r²SCAN gives CaPdSn (space group Pnma) a spectral width of the hyperbolic region of 0.00 eV, a chroma C* of 8, a CIELAB lightness of 72, an a* (CIE 1976 L*a*b*) of 7, a b* color value (+ yellow, − blue) of -5 and a minimum ħω_p over polarizations of 3.24 eV.
r²SCAN predicts that SrAlSi (space group P-6m2) has a spectral width of the hyperbolic region of 0.15 eV, a chroma C* of 6, a CIELAB lightness of 68, an a* (CIE 1976 L*a*b*) of -6, a b* color value (+ yellow, − blue) of -2 and a minimum ħω_p over polarizations of 3.18 eV.
r²SCAN predicts that MgHgSn (space group P4mm) has a spectral width of the hyperbolic region of 0.00 eV, a chroma C* of 1, a CIELAB lightness of 94, an a* (CIE 1976 L*a*b*) of 0.00, a b* color value (+ yellow, − blue) of -1 and a minimum ħω_p over polarizations of 6.27 eV.
r²SCAN gives Mg2Pt2Sn (space group P-3m1) a spectral width of the hyperbolic region of 0.17 eV, a chroma C* of 8, a CIELAB lightness of 77, an a* (CIE 1976 L*a*b*) of 6, a b* color value (+ yellow, − blue) of 5 and a minimum ħω_p over polarizations of 4.40 eV.
r²SCAN+rVV10 predicts that Sc2RhH2 (space group I4/mmm) has a spectral width of the hyperbolic region of 0.00 eV, a chroma C* of 13, a CIELAB lightness of 65, an a* (CIE 1976 L*a*b*) of 12, a b* color value (+ yellow, − blue) of -4 and a minimum ħω_p over polarizations of 3.84 eV.
r²SCAN+rVV10 gives PdCdAs (space group F-43m) a spectral width of the hyperbolic region of 0.00 eV, a chroma C* of 12, a CIELAB lightness of 69, an a* (CIE 1976 L*a*b*) of 2, a b* color value (+ yellow, − blue) of -11 and a minimum ħω_p over polarizations of 5.90 eV.
r²SCAN gives AlB2-type HfB2 a spectral width of the hyperbolic region of 0.00 eV, a chroma C* of 2, a CIELAB lightness of 77, an a* (CIE 1976 L*a*b*) of 1, a b* color value (+ yellow, − blue) of 0.00 and a minimum ħω_p over polarizations of 4.67 eV.
r²SCAN gives Pd2Tl (space group P6_3/mmc) a spectral width of the hyperbolic region of 0.00 eV, a chroma C* of 7, a CIELAB lightness of 80, an a* (CIE 1976 L*a*b*) of -1, a b* color value (+ yellow, − blue) of 7 and a minimum ħω_p over polarizations of 3.78 eV.
r²SCAN predicts that Y5PdTe4 (space group Cmcm) has a spectral width of the hyperbolic region of 0.00 eV, a chroma C* of 7, a CIELAB lightness of 58, an a* (CIE 1976 L*a*b*) of 7, a b* color value (+ yellow, − blue) of 2 and a minimum ħω_p over polarizations of 1.22 eV.